Computed values

When Al at the Σ9 (114)[1-10] symmetric tilt grain boundary in fcc Ir (substitutional (Ir replaced), solute loading 0.8 atoms per nm²) is calculated with r2SCAN + Landauer transport (remark: this method missed its lab check on pure metals' clean boundaries; a lower structure may exist; may not be converged), the specific resistance added to the clean boundary's is 0.027 fΩ m², the specific resistance is 0.577 fΩ m², the mean electron reflection probability is 54.1 % and the Landauer conductance per area is 0.9374 ×10¹⁵ S/m².
We ran PBEsol + Landauer transport on the bcc W Σ5 (310)[001] symmetrical tilt grain boundary containing Si (interstitial, 6.3 solute atoms/nm²) (remark: the same calculation in r2SCAN missed its lab check on pure metals' clean boundaries; the solute changed the boundary's structure; may not be converged) and found that its specific resistance added to the clean boundary's is 0.43 fΩ m², its specific resistance is 1.46 fΩ m², its mean electron reflection probability is 58.1 % and its Landauer conductance per area is 0.3987 ×10¹⁵ S/m².